First-principles data

Within r2SCAN+rVV10//rev-vdW-DF2, F loss from SiHF* to give SiH* and F* on the Si-terminated (10-11) facet of hexagonal-phase MoSi2 (remark: the same calculation in rev-vdW-DF2 missed its lab check) is found to have an ETS − EIS, with the adsorbed reactant as initial state of 0.38 eV. Within r2SCAN+rVV10//rev-vdW-DF2, *Mo(NH2)(HF)F3 → *Mo(NH2)F3 + *HF on β-Mo2N(001) (Mo/N-terminated) (remark: the same calculation in rev-vdW-DF2 missed its lab check; may include the slab's own magnetism) is found to have an ETS − EIS, with the adsorbed reactant as initial state of 0.21 eV. the reaction MoCp(CO)2(NO)* → MoCp(CO)(NO)* + CO* on Mo(110) was studied in RPBE//rev-vdW-DF2 (remark: it probably has a faster way to split), where its ETS − EIS, with the adsorbed reactant as initial state equals 0.59 eV and its transition-state energy relative to the gas-phase reactant equals -2.91 eV. Within RPBE//rev-vdW-DF2, SiH3I* dissociation to SiH3* + I* on Si-terminated PtSi(011) (cell axes ordered b < a < c) (remark: the reactant is unbound in this method, so this means little) is found to have an ETS − EIS, with the adsorbed reactant as initial state of 0.26 eV. the reaction Ti(CH3CH(CH3)O)(CH3C(CH3)O)* → Ti(CH3CH(CH3)O)* + CH3C(CH3)O* on Al-terminated γ-TiAl(110) was studied in rev-vdW-DF2 (remark: this method missed its lab check), where its ETS − EIS, with the adsorbed reactant as initial state equals 1.60 eV. the reaction Ru(cymene)(tmm)* → Ru(cyclo[C(C(CH3)2)CHCHC(CH3)CHCH])(tmm)* + H* on Ru(0001) (cymene: p-cymene, tmm: trimethylenemethane) was studied in r2SCAN+rVV10//rev-vdW-DF2 (remark: the same calculation in rev-vdW-DF2 missed its lab check), where its ETS − EIS, with the adsorbed reactant as initial state equals 0.18 eV and its transition-state energy relative to the gas-phase reactant equals -2.10 eV. Within RPBE//rev-vdW-DF2, the reaction Cu(hfac)2* → Cu(hfac)* + hfac* on Al-terminated θ-CuAl2(001) precovered with 15.9 Al per nm² (1.83 nm² cell, hfac: hexafluoroacetylacetonate) (remark: it may split as it lands) is found to have an ETS − EIS, with the adsorbed reactant as initial state of 0.09 eV. Within optB88-vdW//rev-vdW-DF2, the transfer of one H atom from adsorbed Cp to the Ir(211) surface to leave adsorbed cyclo[CCHCHCHCH] (remark: the same calculation in rev-vdW-DF2 missed its lab check) is found to have an ETS − EIS, with the adsorbed reactant as initial state of 1.30 eV. Within r2SCAN+rVV10//rev-vdW-DF2, the detachment of the hexafluoroacetylacetonato ligand from Rh(hfac)(CO) to form Rh(CO) on Rh(211) (reactant and both products adsorbed) (hfac: hexafluoroacetylacetonate) (remark: the same calculation in rev-vdW-DF2 missed its lab check; the slab's lower magnetic state isn't used) is found to have an ETS − EIS, with the adsorbed reactant as initial state of 0.79 eV. Within RPBE//rev-vdW-DF2, breakdown of Ti(NH2)Br already adsorbed on N/Ti-terminated TiN(100) into TiBr* and NH2* (remark: the top lies below the separated reactants or products) is found to have an ETS − EIS, with the adsorbed reactant as initial state of 1.65 eV. Within RPBE//rev-vdW-DF2, the reaction CH3CH(CH3)NCHCH* → CH3CH(CH3)N* + C2H2* on Ni/Si-terminated NiSi(111) (remark: the surface itself rearranges) is found to have an ETS − EIS, with the adsorbed reactant as initial state of 1.54 eV. Within r2SCAN+rVV10//rev-vdW-DF2, the reaction SiOC(CH3)(CHC(CH3)(O))* → acac* + Si* on Si-terminated NiSi2(111) (acac: acetylacetonate) (remark: the same calculation in rev-vdW-DF2 missed its lab check) is found to have an ETS − EIS, with the adsorbed reactant as initial state of 1.14 eV. Hf(NH)I2(ads) → HfNI2(ads) + H(ads) on HfN(100) with mixed Hf/N termination was studied in optB88-vdW//rev-vdW-DF2 (remark: the same calculation in rev-vdW-DF2 missed its lab check; the program warned about an electronic state; the barrier may be too low, as DFT didn't follow the whole path), where its ETS − EIS, with the adsorbed reactant as initial state equals 0.96 eV. Within RPBE//rev-vdW-DF2, Al(CH3CH(CH2)CH3)2(acac)* → Al(CH3CH(CH2)CH3)(acac)* + CH3CH(CH2)CH3* on the Al/Co-terminated CoAl(110) surface (acac: acetylacetonate) (remark: the program warned about an electronic state; an earlier saddle may be higher; the reactant is unbound in this method, so this means little) is found to have an ETS − EIS, with the adsorbed reactant as initial state of 1.07 eV. the reaction cyclo[CH(O)CH2CH2CHCHCH2CH2CH]* → cyclo[C(O)CH2CH2CHCHCH2CH2CH]* + H* on Cu(111) was studied in RPBE//rev-vdW-DF2, where its ETS − EIS, with the adsorbed reactant as initial state equals 1.13 eV. Within optB88-vdW//rev-vdW-DF2, the reaction SiIOC(CH3)(CHC(CH3)(O))* → SiOC(CH3)(CHC(CH3)(O))* + I* on Si-terminated MnP-type RhSi(011) (axes b < a < c) (remark: the same calculation in rev-vdW-DF2 missed its lab check) is found to have an ETS − EIS, with the adsorbed reactant as initial state of 0.79 eV. Within optB88-vdW//rev-vdW-DF2, the reaction C2* → 2 C* on Si-terminated tetragonal WSi2(112) (remark: the same calculation in rev-vdW-DF2 missed its lab check; the surface itself rearranges) is found to have an ETS − EIS, with the adsorbed reactant as initial state of 1.62 eV. Within rev-vdW-DF2, N(CH3)2 transfer from adsorbed Al(N(CH3)2)F to the Al/Ni-terminated NiAl(110) surface leaving adsorbed AlF (remark: this method missed its lab check) is found to have an ETS − EIS, with the adsorbed reactant as initial state of 1.06 eV. Within RPBE//rev-vdW-DF2, surface decomposition of MoBr4* to MoBr3* + Br* on the Si termination of Mo3Si(110) (remark: it probably has a faster way to split) is found to have an ETS − EIS, with the adsorbed reactant as initial state of 0.31 eV and a transition-state energy relative to the gas-phase reactant of -1.42 eV. the reaction CH3NCH* → CH2NCH* + H* on Si-terminated TaSi2(10-12) was studied in r2SCAN+rVV10//rev-vdW-DF2 (remark: the same calculation in rev-vdW-DF2 missed its lab check), where its ETS − EIS, with the adsorbed reactant as initial state equals 1.34 eV. Within RPBE//rev-vdW-DF2, the splitting of surface-bound SiH2Cl2 into surface-bound SiHCl2 and one hydrogen adatom on the Si termination of C54-TiSi2(111) precovered with N(CH3)2 at an areal density of 3.7 nm⁻² (surface cell area 1.36 nm²) (remark: an adsorbed state may be short-lived; it may split as it lands; the layer rearranges into a higher form than its reference, and a lower one may exist; the reactant is unbound in this method, so this means little) is found to have an ETS − EIS, with the adsorbed reactant as initial state of 1.44 eV. surface decomposition of AlCl2I* to AlCl2* + I* on the Al termination of Al3Ti(110) was studied in rev-vdW-DF2 (remark: this method missed its lab check), where its ETS − EIS, with the adsorbed reactant as initial state equals 0.08 eV and its transition-state energy relative to the gas-phase reactant equals -2.12 eV. Within r2SCAN+rVV10//rev-vdW-DF2, the reaction cyclo[CH2CHCHCHCHCH]* → C6H6* + H* on Al-terminated RuAl(100) (remark: the same calculation in rev-vdW-DF2 missed its lab check) is found to have an ETS − EIS, with the adsorbed reactant as initial state of 0.88 eV. Within RPBE//rev-vdW-DF2, breakdown of Ir(PF3)3 already adsorbed on Al/Ir-terminated IrAl(110) into Ir(PF3)2* and PF3* (remark: a lower path, on which other bonds change too, may exist) is found to have an ETS − EIS, with the adsorbed reactant as initial state of 0.63 eV.